DFT results

With LAK with a full core hole on r2SCAN geometries, we obtain for an O atom (neighbours Zn at 1.94 Å (which has 4 O), Zn at 1.95 Å (5 O), Zn at 1.96 Å (4 O), Zn at 2.02 Å (4 O)) in amorphous multicomponent oxide with In, Ga and Zn cations in a mole ratio of 2:1:2 (melt-quench model no. 5, without defects, 1 eV smearing, energy calibration from the experimental ZnO peak position) (remark: such values missed their lab check; a learned potential made the glass) an O K-edge absorption onset at a cross section of 0.25 Mb of 532.41 eV, an intensity-weighted mean energy of the O K-edge absorption (528–548 eV) of 538.62 eV, an O K-edge XANES peak energy (peak 1 of 2) of 535.8 eV and an O K-edge NEXAFS peak energy (2nd peak out of 2) of 542.7 eV.

Calculations on Si-Cl acid hydrolysis of Si(SiH3)3-Cl with H3O⁺ (halogen-etched Si cluster model, aqueous) (1 explicit waters beyond the reactants, c(etchant) = 1 mol/L, direct, no adduct) with B3LYP-D4/C-PCM (remark: this method missed its lab check; rough, as its top isn't a saddle; with so few waters the barrier may be far off) yield a Gibbs free energy at 25 °C of the upper point relative to the lower point (points taken from the ωB97M-V barrier) of 119.7 kJ/mol.

Calculations on an O atom (bonded to 1 In and 2 Ga; to 2 In and 2 Ga without the defect; 2.53 Å from the defect) at interstitial H (charge -1; as H on metal; nearest metals In at 1.7 Å, In at 2.7 Å, In at 2.9 Å, In at 3.3 Å and In at 3.4 Å) in amorphous In-Ga oxide (In:Ga = 2:1) with r2SCAN (remark: such values missed their lab check; a learned potential made the glass; usually not the lowest form at this charge; includes a lasting rearrangement of the glass) yield a NQCC C_Q for ¹⁷O of 6.40 MHz and an asymmetry parameter η of the electric field gradient tensor of 0.20.

With HSE06, we obtain for a dangling bond of Si3≡Si• type near the Si(001)/HfSiO4 interface (0.6 Å into the Si from interface 1, the upper (001) face of Si against HfSiO4, total charge 0, reaction: Si• + H2S → Si-SH + H) (remark: one path at one site in one model; the released atom ends up bonded, not free; an end point may not be fully relaxed; not checked against measurements) a final-state energy, EFS, with the bare neutral dangling bond and H2S in the gas phase as the energy zero of 0.93 eV.